- Cs<sub>2</sub>CuFeBr<sub>6</sub> in I4/mmm: r2SCAN+U+rVV10 m<sub>h</sub> (∥ ab) 0.58 m₀, hole effective mass along c 0.88 m₀
- Tl<sub>2</sub>WCl<sub>2</sub>F<sub>4</sub> in C2/m: r2SCAN+U effective mass of holes in the b direction 1.7 m₀, hole effective mass along c 18 m₀
- VP2O7 in P-1: r2SCAN+U hole effective mass at 3° from the normal to the ab plane 4.7 m₀, hole effective mass at 6° from the b axis 7.7 m₀, hole eff. mass (9° from a) 44 m₀
- BaAlH<sub>5</sub> in Pna2<sub>1</sub>: r²SCAN effective mass of holes in the b direction 0.59 m₀, hole eff. mass (a direction) 0.88 m₀, hole effective mass along c 0.99 m₀